First-principles data

Formula  Case  Method  Remark  Result
Si3N4 on Si(001)  N vacancy (charge +1; 3.2 Å into the amorphous Si3N4 from the interface; nearest its centre are Si at 1.5 Å, Si at 1.6 Å and N at 2.3 Å) in a stack  PBEsol on HSE06 geometries  atoms' shifts narrowly missed their lab check; one small model of the interface  change in Si 2p binding energy on introducing the defect (initial-state model, single atom, lower in value of 2 kinds of site 2.8 Å from the defect centre) 0.42 eV; initial-state Si 2p core-level shift (CLS) in binding energy due to the defect for a single atom at 2.8 Å from its centre (higher in value of 2 inequivalent sites there) 1.05 eV; initial-state ΔBE(N 1s) due to the defect (avg. of 2 atoms, 2.9 Å from defect center) 0.36 eV; initial-state Si 2p binding energy shift due to the defect, for a single atom 2.9 Å from the defect centre 0.70 eV; initial-state N 1s binding energy shift due to the defect, for a single atom 3.0 Å from the defect centre 1.07 eV; change in N 1s binding energy on introducing the defect (initial-state model, single atom, lower in value of 2 kinds of site 3.1 Å from the defect centre) 0.39 eV
amorphous HfO2 and amorphous SiO2 between TiN(001) electrodes with 1.7 more O per nm²  O vacancy (4.1 Å into the amorphous SiO2 from the electrode's outer plane; nearest its centre are Si at 1.3 Å, Si at 1.5 Å and O at 2.4 Å) in a stack  PBEsol on r²SCAN geometries  atoms' shifts narrowly missed their lab check; one small model of the interface; the stack has a lower, rebuilt form  initial-state Si 2p binding energy shift due to the defect, for a single atom 4.1 Å from the defect centre 0.01 eV; initial-state Si 2p binding energy shift due to the defect, for a single atom 4.2 Å from the defect centre 0.05 eV; initial-state O 1s binding energy shift due to the defect, for a single atom 4.3 Å from the defect centre -0.01 eV
SiO$_{2}$ on Si$_{0.5}$Ge$_{0.5}$(001) pseudomorphic to Si  interstitial H (charge -1; 3.3 Å into the Si0.5Ge0.5 from the interface; nearest its centre are H at 0.0 Å, Si at 1.7 Å and Si at 2.3 Å) in a stack  PBEsol on HSE06 geometries  atoms' shifts narrowly missed their lab check; one small model of the interface; the alloy is an ordered stand-in  initial-state Si 2p binding energy shift due to the defect, for a single atom 1.7 Å from the defect centre -0.78 eV; initial-state Si 2p binding energy shift due to the defect, for a single atom 2.3 Å from the defect centre -0.38 eV; initial-state Si 2p binding energy shift due to the defect, for a single atom 2.5 Å from the defect centre -0.57 eV; initial-state Ge 2p binding energy shift due to the defect, for a single atom 2.6 Å from the defect centre -0.38 eV; initial-state Si 2p binding energy shift due to the defect, for a single atom 2.6 Å from the defect centre -0.35 eV; initial-state Ge 2p binding energy shift due to the defect, for a single atom 2.7 Å from the defect centre -0.47 eV
pseudomorphic Si0.5Ge0.5 on Si(001)  Si vacancy (charge -2; 4.9 Å into the Si0.5Ge0.5 from the interface; nearest its centre are Si at 1.8 Å, Si at 1.9 Å and Ge at 2.0 Å) in a stack  PBEsol on HSE06 geometries  atoms' shifts narrowly missed their lab check; one small model of the interface  initial-state Si 2p binding energy shift due to the defect, for a single atom 1.8 Å from the defect centre 0.14 eV; initial-state Si 2p binding energy shift due to the defect, for a single atom 1.9 Å from the defect centre 0.11 eV; initial-state ΔBE(Ge 2p) due to the defect (avg. of 2 atoms, 2.0 Å from defect center) -0.80 eV; initial-state Si 2p binding energy shift due to the defect, for a single atom 3.5 Å from the defect centre -0.06 eV; initial-state Ge 2p binding energy shift due to the defect, for a single atom 3.5 Å from the defect centre -0.27 eV; initial-state Si 2p binding energy shift due to the defect, for a single atom 3.7 Å from the defect centre -0.34 eV
Si$_{3}$N$_{4}$ on polar GaN surfaces  Si dangling bond (backed by three N) (charge +1; 0.6 Å into the amorphous Si3N4 from the interface at the N face (000-1) of GaN; nearest its centre are Si at 0.0 Å, N at 1.7 Å and N at 1.8 Å) in a stack  PBEsol on HSE06 geometries  atoms' shifts narrowly missed their lab check; one small model of the interface  initial-state Si 2p binding energy shift due to the defect, for a single atom 2.8 Å from the defect centre 0.30 eV; initial-state ΔBE(Si 2p) due to the defect (avg. of 2 atoms, 3.0 Å from defect center) 0.26 eV; initial-state Ga 2p binding energy shift due to the defect, for a single atom 3.0 Å from the defect centre 0.31 eV; initial-state Si 2p binding energy shift due to the defect, for a single atom 3.1 Å from the defect centre 0.44 eV; initial-state N 1s binding energy shift due to the defect, for a single atom 3.1 Å from the defect centre 0.32 eV; initial-state Ga 2p binding energy shift due to the defect, for a single atom 3.2 Å from the defect centre 0.77 eV
SiO2 on Si0.75Ge0.25(001) strained to Si  Ge vacancy (charge -2; 7.7 Å into the Si0.75Ge0.25 from the interface; nearest its centre are Si at 1.2 Å, Ge at 2.1 Å and Si at 2.1 Å) in a stack  PBEsol on HSE06 geometries  atoms' shifts narrowly missed their lab check; one small model of the interface; the alloy is an ordered stand-in  defect-induced initial-state Si 2p binding-energy shift for one atom 3.5 Å from the defect center (highest value among 3 site types at that distance) -0.46 eV; initial-state Si 2p binding energy shift due to the defect, for a single atom 3.6 Å from the defect centre -0.34 eV; change in Si 2p binding energy on introducing the defect (initial-state model, single atom, lower in value of 2 kinds of site 3.7 Å from the defect centre) -0.41 eV; initial-state Si 2p core-level shift (CLS) in binding energy due to the defect for a single atom at 3.7 Å from its centre (higher in value of 2 inequivalent sites there) -0.25 eV; initial-state ΔBE(Si 2p) due to the defect (avg. of 2 atoms, 3.8 Å from defect center) -0.63 eV; change in Si 2p binding energy on introducing the defect (initial-state model, single atom, lower in value of 2 kinds of site 3.9 Å from the defect centre) -0.69 eV
SiO$_{2}$ on (110)-oriented Si  Si dangling bond (backed by two O and one Si) with added Cl (charge 0; 1.8 Å into the amorphous SiO2 from the interface; nearest its centre are Cl at 1.0 Å, Si at 1.0 Å and O at 2.1 Å) in a stack  PBEsol on HSE06 geometries  atoms' shifts narrowly missed their lab check; one small model of the interface  initial-state Si 2p core-level shift (CLS) in binding energy due to the defect for a single atom at 3.9 Å from its centre (higher in value of 2 inequivalent sites there) 0.06 eV; initial-state O 1s binding energy shift due to the defect, for a single atom 4.1 Å from the defect centre -0.01 eV; initial-state Si 2p binding energy shift due to the defect, for a single atom 4.2 Å from the defect centre -0.02 eV; initial-state O 1s binding energy shift due to the defect, for a single atom 4.3 Å from the defect centre 0.01 eV; initial-state O 1s binding energy shift due to the defect, for a single atom 4.4 Å from the defect centre 0.08 eV
Hf$_{0.5}$Zr$_{0.5}$O$_{2}$/SiO$_{2}$ bilayer on (001) silicon  interstitial H (charge +1; 1.2 Å into the amorphous SiO2 from the SiO2/Hf0.5Zr0.5O2 interface nearest the channel's lower face; nearest its centre are H at 0.0 Å, O at 1.0 Å and O at 2.1 Å) in a stack  PBEsol on HSE06 geometries  atoms' shifts narrowly missed their lab check; one small model of the interface  initial-state Si 2p core-level shift (CLS) in binding energy due to the defect for a single atom at 2.5 Å from its centre (higher in value of 2 inequivalent sites there) 0.47 eV; initial-state O 1s binding energy shift due to the defect, for a single atom 2.6 Å from the defect centre 0.68 eV; initial-state O 1s binding energy shift due to the defect, for a single atom 2.7 Å from the defect centre 0.44 eV; initial-state Zr 3d binding energy shift due to the defect, for a single atom 2.7 Å from the defect centre 0.59 eV; initial-state Si 2p binding energy shift due to the defect, for a single atom 2.9 Å from the defect centre 0.49 eV; change in O 1s binding energy on introducing the defect (initial-state model, single atom, lower in value of 2 kinds of site 3.0 Å from the defect centre) 0.32 eV
monoclinic HfO$_{2}$(001) slab supported on non-crystalline SiO$_{2}$  interstitial H (charge -1; 4.1 Å into the amorphous SiO2 from the interface; nearest its centre are H at 0.0 Å, Si at 1.5 Å and O at 2.5 Å) in a stack  PBEsol on HSE06 geometries  atoms' shifts narrowly missed their lab check; one small model of the interface  initial-state Si 2p binding energy shift due to the defect, for a single atom 4.0 Å from the defect centre -0.32 eV; initial-state Si 2p binding energy shift due to the defect, for a single atom 4.1 Å from the defect centre -0.27 eV